{"compound": "niobium carbide", "space_group": "P-6m2, hexagonal", "method": "PBE", "DOS near E_F (about ±0.2 eV) [states/eV per atom]": 0.801, "average Fermi velocity [10⁵ m/s]": 3.722}